When a surface Hf atom (bonded to 6 O, and to O of the adsorbate; 2.0 Å below the adsorbate-free surface's top heavy atom) beside intact adsorbed MoO2Cl2 on (-111) face of monoclinic-phase HfO2 hydroxylated to 2.3 terminal and 2.3 bridging OH nm⁻² with 2.3 coadsorbed H2O nm⁻² (adsorbed at an areal density of 0.76/nm²) is calculated with r2SCAN ΔSCF on r2SCAN+rVV10 geometries (remark: its lab check passed, but had no case like this; a bond of the surface opens; less sure for a transition metal in a compound), the hafnium 4f7/2 core-electron binding energy shift (ΔCEBE) from the same level in the substrate is 0.22 eV, the initial-state contribution to the Hf 4f7/2 core-level shift relative to the substrate peak is 0.14 eV and the core-hole screening contribution to the Hf 4f7/2 BE shift relative to the substrate signal is 0.08 eV.